Crystal, Space group, Functional, Log moment slope with log volume, Hydrostatic bulk modulus [GPa]
InZnTiZr, "P4mm, no. 99", DFT-r2SCAN, 1.71, 102
InCe3, "Pm-3m, no. 221", DFT-r2SCAN, 1.54, 36.7
EuIn2As2, P63/mmc, r2SCAN+rVV10, 0.01, 54.1
CuPt6Mn, "Fm-3m, no. 225", DFT-r2SCAN, 0.42, 233